Computed values

## clean W(110), band of the bend of CH bonded to two C and two W (mixed with the C-C stretch of CH bonded to two C and W; one mode per cell) at the reacting site after the step aniline → NHPh* + H* (aniline dissociates at a bond to H), computational cell 1.1 nm² in area
r2SCAN+rVV10 results
remark: the product may have lower forms
contribution of the assigned motion to the band: 37 %

## clean Ru(0001), band of the bend of SiH bonded to three Ru (mixed with the antisymmetric stretch of H bonded to Ru and Si; the 2nd highest in wavenumber of 3 such; one mode per cell) at the reacting site before the step Cl* + SiH3* → SiH3Cl (earlier: SiH3Cl dissociates at its bond to Cl), computational cell 1.0 nm² in area
r2SCAN+rVV10 results
contribution of the assigned motion to the band: 65 %

## amorphous InGaZnO4 with 6.9 OH per nm², band of the bend of OH bonded to Ga and In (the lower in wavenumber of 2 such; one mode per cell) at the reacting site after the step O-SiH2(NHtBu)* + H2O → O-SiH2(OH)* + tBuNH2 (earlier: SiH2(NHtBu)2 binds at O-H and loses NHtBu as tBuNH2), 1.2 nm² cell
r2SCAN+rVV10 results
remark: one small patch, and a learned potential made the glass; the product may have lower forms
contribution of the assigned motion to the band: 79 %

## clean Mo(110), band of the rock of CH3 bonded to N (the highest in wavenumber of 4 such; one mode per cell) at the reacting site before the step NMe2* → MeN=CH2* + H* (earlier: NMe2 is adsorbed alone), computational cell 1.1 nm² in area
r2SCAN+rVV10 results
contribution of the assigned motion to the band: 74 %

## hydroxylated hexagonal La$_2$O$_3$(0001) with 10.0 × 10¹⁴ OH per cm², band of the bend of OH bonded to Hf and La (mixed with the bend of OH bonded to three La; one mode per cell) at the reacting site after the step O-HfCl3* + H2O → O-HfCl2(OH)* + HCl (earlier: HfCl4 binds at O-H and loses Cl as HCl), computational cell 1.2 nm² in area
r2SCAN+rVV10 results
remark: one of several forms of this termination; the product may have lower forms; less sure, as it couples to atoms that were held
contribution of the assigned motion to the band: 67 %

## (101)-oriented alpha-cristobalite SiO$_2$ with 4.9 Q3 Si-OH surface sites per nm², band of the wag of CH2 bonded to C and Si (mixed with the rock of CH3 bonded to C; one mode per cell) at the reacting site after the step O-H* + Si(nPr)Cl3 → O-Si(nPr)Cl2* + HCl, computational cell 1.6 nm² in area
r2SCAN+rVV10 results
remark: the product may have lower forms
contribution of the assigned motion to the band: 72 %

## hydroxylated α-Al$_2$O$_3$(0001) with a bridging OH density of 15.3 nm⁻², band of the Si-N stretch of N bonded to two C and Si (one mode per cell) at the reacting site after the step O-H* + SiMe2(NMe2)2 → O-SiMe2(NMe2)* + HNMe2, computational cell 1.4 nm² in area
r2SCAN+rVV10 results
remark: the product may have lower forms
contribution of the assigned motion to the band: 31 %

## hydroxylated m-HfO$_2$($\bar{1}$11) with 2.3 terminal and 2.3 bridging OH groups per nm², band of the skeletal bend at Hf bonded to five O (mixed with the Hf-O stretch of O bonded to C and two Hf; 2 modes per cell) at the reacting site after the step O-H* + Hf(OMe)4 → O-Hf(OMe)3* + MeOH, computational cell 1.3 nm² in area
r2SCAN+rVV10 results
remark: the product may have lower forms; less sure, as it couples to atoms that were held
contribution of the assigned motion to the band: 41 %